Computed values

AgN2Br (No. 38) by r2SCAN+rVV10 → hole effective mass along the c axis 0.35 m_0, b-axis hole mass m_h,b 0.82 m_0